| crystal | space group | method | volume V from ML-potential-only geometry optimization [Å³ per atom] | MLIP formation energy of the MLIP-relaxed structure [eV/atom] | distance to the convex hull for the structure optimised solely with a machine-learnt potential [meV/atom] |
|---|---|---|---|---|---|
| hexagonal Gd8I3Ru8 | #187 | the learned potential PET-OMATPES, at its own relaxed structure and not DFT's | 28.80 | -0.488 | 114 |
| monoclinic C2N2O2Sr | #14 | a learned potential, which relaxed it where DFT didn't | 11.66 | -1.277 | 126 |
| monoclinic BaO4Pt2 | #12 | a learned potential, which relaxed it where DFT didn't | 15.56 | -1.327 | 61 |
| ThSCl | Pmmn | the learned potential PET-MAD, at its own relaxed structure and not DFT's | 29.59 | -2.203 | 138 |
| monoclinic B4CaO7 | #8 | the learned potential PET-MAD, at its own relaxed structure and not DFT's | 7.89 | -2.693 | 118 |
| TiO3H2 | P1 | a learned potential, which relaxed it where DFT didn't | 9.83 | -2.089 | 102 |
| Li2MgO2 | Fdd2 | a learned potential, which relaxed it where DFT didn't | 9.80 | -2.385 | 120 |
| orthorhombic BaNb3O6 | #71 | a learned potential, which relaxed it where DFT didn't | 12.93 | -2.761 | 134 |